First-principles data

HfSe₂I₂ (C2/m) by HSE06+D3 -> mean distance from the Hf site to its 8 nearest neighbours 2.843 Å